compound & symmetry & functional & remark & result \\
\hline
Sc2SbAs & P6_3/mmc, #194 & r2SCAN & - & negative of the reaction energy for H2 uptake 0.14 eV per molecule; first-step H2 uptake by mass 1.06 % \\
La3RuGe2 & Pnma, #62 & r2SCAN & the crystal is unstable & negative of the reaction energy for H2 uptake 1.91 eV per molecule \\